Computed values

Calculations on a 2D form of germanium(II) selenide with HSE06@PBE yield a VBM depth below vacuum of 4.40 eV. Calculations on a 2D form of GaSbBr6 (+6% biaxial strain in its plane) with PBEsol+D3(BJ) yield a VBM depth below vacuum of 7.02 eV. With revPBE, we obtain for a 2D form of GST-124 (remark: doubtful) a VBM depth below vacuum of 5.10 eV. With HSE06, we obtain for a 2D form of CdH2O2 a VBM depth below vacuum of 5.48 eV. Calculations on a 2D form of Al2SeS with PBE+D3 (remark: doubtful) yield a VBM depth below vacuum of 6.04 eV. With WC, we obtain for a 2D form of Sb2SeTe2 a VBM depth below vacuum of 5.06 eV. Calculations on a 2D form of cobalt dibromide (+3% biaxial strain in its plane) with PBE yield a VBM depth below vacuum of 5.98 eV. Calculations on a 2D form of gallium monoselenide (+1.6% biaxial strain in its plane) with PBE+D4 yield a VBM depth below vacuum of 5.77 eV. With PBE, we obtain for a sheet of Zr2Se3S3 (remark: doubtful) a VBM depth below vacuum of 5.76 eV. With vdW-DF-cx, we obtain for a 2D form of ZrSn2S6 (zirconium tin sulfide) a VBM depth below vacuum of 6.66 eV. Calculations on a 2D form of InSbSe2Te with HSE06 (remark: doubtful) yield a VBM depth below vacuum of 6.01 eV. Calculations on a sheet of MnBi2Se2Te2 with HSE06 yield a VBM depth below vacuum of 5.80 eV. Calculations on a 2D form of Sb2STe2 (+0.75% biaxial strain in its plane) with HSE06@PBE (remark: doubtful) yield a VBM depth below vacuum of 5.85 eV. With HSEsol, we obtain for a sheet of WSeTe (remark: doubtful) a VBM depth below vacuum of 5.02 eV. With HSE06, we obtain for a sheet of W2Se3Te (+1.6% biaxial strain in its plane) (remark: doubtful) a VBM depth below vacuum of 5.22 eV. Calculations on a 2D form of MnBiSbTe4 with HSE06 yield a VBM depth below vacuum of 5.15 eV. With r2SCAN+D3(BJ), we obtain for a 2D form of In6Se5S (-1% uniaxial strain along a shortest lattice vector) a VBM depth below vacuum of 6.33 eV. Calculations on a 2D form of WMo2S4TeSe with PBEsol (remark: doubtful) yield a VBM depth below vacuum of 5.27 eV. Calculations on a sheet of Ga6Te3Se2S (+1% biaxial strain in its plane) with LDA (remark: doubtful) yield a VBM depth below vacuum of 5.76 eV. Calculations on a 2D form of Hf2Sn2TeS3Se4 with PBEsol yield a VBM depth below vacuum of 5.90 eV. With PBEsol, we obtain for a 2D form of diarsenic trisulfide (-1% uniaxial strain in its plane, at right angles to a shortest lattice vector) a VBM depth below vacuum of 5.59 eV. With r2SCAN, we obtain for a 2D form of ZrSSe a VBM depth below vacuum of 6.30 eV. With PBE, we obtain for a 2D form of W3MoS8 (tungsten molybdenum sulfide) (-2% uniaxial strain in its plane, at right angles to a shortest lattice vector) a VBM depth below vacuum of 5.61 eV. Calculations on a 2D form of SnMgO2 (tin magnesium oxide) (+3% uniaxial strain along a shortest lattice vector) with optB88-vdW (remark: doubtful) yield a VBM depth below vacuum of 3.96 eV.